DFT results

Q: What does DFT-PBEsol give for a Ta_Nb center in NbMo2 (P-3m1) (11.1% Ta substitution)?
A: The density of electronic states g(E) within roughly 0.4 eV on either side of the Fermi level is 0.557 states/eV per atom.